DFT results

When rock salt scandium bismuthide is calculated with revPBE, the bulk modulus is 56 GPa.
When VTaC2 [P-6m2] is calculated with DFT-PBEsol, the bulk modulus is 323 GPa.